DFT results

Cd8Zn4Se3S5Te4 (P1) | revPBE+D3(BJ) (remark: doubtful: it includes the strain energy of another functional's geometry) | energy of mixing ΔE_mix (reference states: Cd2ZnSe2Te and Cd2ZnS2Te, both in space group Cm) -0.816 meV atom⁻¹